Computed values

DFT-r2SCAN run on SrGe5Te6 (C2/m), on the lattice of SrSn5Te6 finished: CBM effective mass = 0.20 m0